Simulation summary

1. low-density non-crystalline InGaZnO4 (mass density 5.53 g/cm³), In atom (neighbours O at 2.05, 2.18, 2.20 and 2.31 Å; nearest metal Zn at 3.04 Å; 1.93 Å from the defect) with the most spin in its sphere at an O vacancy holding one H (charge 0; as H on metal; the missing O was bonded to 2 In and 1 Zn; nearest metals In at 1.9 Å, In at 2.3 Å, Zn at 2.4 Å, In at 3.2 Å and Zn at 3.3 Å): DFT (r2SCAN) (remark: not checked against measurements; a learned potential made the glass; this method's Ga and In couplings were 30 to 70% too small in two measured radicals; the isotropic part lacks core polarization; this form is never the stable one in HSE06) a_iso(¹¹⁵In) 4706 MHz, principal value of A(¹¹⁵In) with the smallest magnitude 4603 MHz, middle eigenvalue of the In-115 hyperfine matrix (ordered by magnitude) 4604 MHz, A_max(¹¹⁵In) (hyperfine principal value of largest magnitude) 4911 MHz